Calculated properties

triclinic C$_{25}$H$_{20}$N$_{2}$O$_{8}$ (space group P1) by r²SCAN+rVV10 => electron occupation of the 2p subshell per carbon atom 2.7, occupied C 2p band center relative to the valence band maximum -4.75 eV, electron occupation of the 1s subshell per hydrogen atom 0.7, occupied H 1s band center relative to the valence band maximum -5.43 eV, electron occupation of the 2p subshell per oxygen atom 4.4, occupied O 2p band center relative to the valence band maximum -3.93 eV
monoclinic Pd$_{3}$Ca$_{2}$O$_{8}$ (space group C2/m) by r²SCAN => electron occupation of the 4d subshell per palladium atom 7.8, occupied Pd 4d band center relative to the valence band maximum -3.80 eV, electron occupation of the 2p subshell per oxygen atom 4.9, occupied O 2p band center relative to the valence band maximum -2.94 eV
orthorhombic VIn$_{2}$NaCl$_{6}$ (space group Pnnm) by r²SCAN+U+rVV10 => electron occupation of the 5s subshell per indium atom 1.9, occupied In 5s band center relative to the valence band maximum -1.86 eV, electron occupation of the 5p subshell per indium atom 0.7, electron occupation of the 3d subshell per vanadium atom 3.4, occupied V 3d band center relative to the valence band maximum -2.00 eV, electron occupation of the 3p subshell per chlorine atom 5.5
tetragonal Ga$_{2}$Nb$_{5}$Ge (space group I4/mcm) by r²SCAN => electron occupation of the 4d subshell per niobium atom 4.2, occupied Nb 4d band center relative to the Fermi level -2.07 eV, electron occupation of the 4s subshell per gallium atom 1.0, occupied Ga 4s band center relative to the Fermi level -7.01 eV, electron occupation of the 4p subshell per gallium atom 2.3, occupied Ga 4p band center relative to the Fermi level -2.60 eV
Mn4B2S6O25 (space group P-3) by r²SCAN+U => electron occupation of the 2p subshell per oxygen atom 4.9, occupied O 2p band center relative to the valence band maximum -3.88 eV
Rh3Zn7 (space group C2/m) by r²SCAN => electron occupation of the 4d subshell per rhodium atom 8.8, occupied Rh 4d band center relative to the Fermi level -2.46 eV, electron occupation of the 3d subshell per zinc atom 10, occupied Zn 3d band center relative to the Fermi level -7.62 eV
hexagonal In$_{6}$Au$_{4}$Ba (space group P-6m2) by r²SCAN => electron occupation of the 5p subshell per indium atom 2.1, occupied In 5p band center relative to the Fermi level -3.65 eV
monoclinic Tb$_{6}$Br$_{7}$ (space group C2/m) by r²SCAN+rVV10 => electron occupation of the 5d subshell per terbium atom 2.0, occupied Tb 5d band center relative to the Fermi level -2.17 eV, electron occupation of the 4p subshell per bromine atom 5.3, occupied Br 4p band center relative to the Fermi level -5.13 eV
tetragonal Al$_{2}$Ca$_{6}$N (space group I4/mmm) by r²SCAN => electron occupation of the 3p subshell per aluminum atom 3.4, occupied Al 3p band center relative to the Fermi level -0.87 eV, electron occupation of the 2p subshell per nitrogen atom 4.9, occupied N 2p band center relative to the Fermi level -2.75 eV
Mg3Ni3PtO8 (space group R-3m) by r²SCAN+U => electron occupation of the 3d subshell per nickel atom 8.2, occupied Ni 3d band center relative to the valence band maximum -2.96 eV, electron occupation of the 5d subshell per platinum atom 7.7, occupied Pt 5d band center relative to the valence band maximum -3.55 eV, electron occupation of the 2p subshell per oxygen atom 5.2, occupied O 2p band center relative to the valence band maximum -3.29 eV
BaRhZnIn2 (space group P4/mmm) by r²SCAN => electron occupation of the 5s subshell per indium atom 1.4, occupied In 5s band center relative to the Fermi level -5.62 eV, electron occupation of the 5p subshell per indium atom 2.4, occupied In 5p band center relative to the Fermi level -2.38 eV
Cs2K2OBr2 (space group I4/mmm) by r²SCAN+rVV10 => electron occupation of the 4p subshell per bromine atom 5.7, occupied Br 4p band center relative to the valence band maximum -3.65 eV
rhombohedral InPt$_{6}$La$_{2}$B (space group R-3m) by r²SCAN => electron occupation of the 5s subshell per indium atom 1.1, occupied In 5s band center relative to the Fermi level -6.94 eV, electron occupation of the 5p subshell per indium atom 2.1, occupied In 5p band center relative to the Fermi level -3.64 eV, electron occupation of the 2p subshell per boron atom 2.6, occupied B 2p band center relative to the Fermi level -5.54 eV
triclinic La$_{2}$(HPO$_{3}$)$_{3}$·2H$_{2}$O (space group P-1) by r²SCAN => electron occupation of the 3p subshell per phosphorus atom 1.4, occupied P 3p band center relative to the valence band maximum -4.79 eV, electron occupation of the 2p subshell per oxygen atom 4.9, occupied O 2p band center relative to the valence band maximum -2.34 eV
monoclinic BiBaSb (space group P2$_{1}$/m) by r²SCAN+rVV10 => electron occupation of the 5p subshell per barium atom 6.0, occupied Ba 5p band center relative to the Fermi level -14.01 eV, electron occupation of the 6s subshell per bismuth atom 1.9, occupied Bi 6s band center relative to the Fermi level -10.70 eV, electron occupation of the 6p subshell per bismuth atom 3.7, occupied Bi 6p band center relative to the Fermi level -2.18 eV
trigonal FeAg$_{2}$GdO$_{4}$ (space group P-3m1) by r²SCAN+U => electron occupation of the 3d subshell per iron atom 5.6, occupied Fe 3d band center relative to the valence band maximum -6.52 eV, electron occupation of the 2p subshell per oxygen atom 5.0, occupied O 2p band center relative to the valence band maximum -2.99 eV